Ba2PtIn2BiAs2 [No. 156], (10-12) surface / r²SCAN+rVV10 / surface formation energy: 0.7 J m⁻²